Formula	System	Method	Voronoi spin population of the atom [electrons]
m-HfO2	Tc at the Hf position, charge 0, spin 3/2, about C1 symmetry, nucleus: Hf with 7 O at 2.05 to 2.27 Å, 3.35 Å from the atom with the most spin	DD-PBE0 on HSE06 geometries	0.006
4H-SiC	point defect Ta_i, 4H polytype, charge +2, spin 1/2, about Cs symmetry, nucleus: C with 4 Si at 1.86 to 2.06 Å and 1 Ta at 2.19 Å, 2.19 Å from the atom with the most spin, mean of 2 alike	r2SCAN on HSE06 geometries	0.061